amorphous InGaZnO4, H atom (of a hydroxyl; nearest O at 0.994 and 1.67 Å; its O has Zn at 1.94 Å (which has 4 O), Ga at 1.94 Å (5 O)) at interstitial H (charge -1; as a hydroxyl; nearest metals Zn at 2.4 Å, Ga at 2.5 Å, Ga at 2.7 Å, Zn at 2.9 Å and Zn at 2.9 Å)
functional: HSE06 on r2SCAN geometries
remark: such values missed their lab check, which had only other elements; a learned potential made the glass; it may ionize in a larger cell; metals trap two of the electrons, and in HSE06 such forms are almost never as stable as charge +1
²H C_Q: 0.207 MHz
asymmetry parameter η of the electric field gradient tensor: 0.10